Computed values

crystal; symmetry; theory; calculated direct gap Eg,dir [eV]
rhombohedral Ba4N2FI; R-3m; DFT-PBEsol; 0.925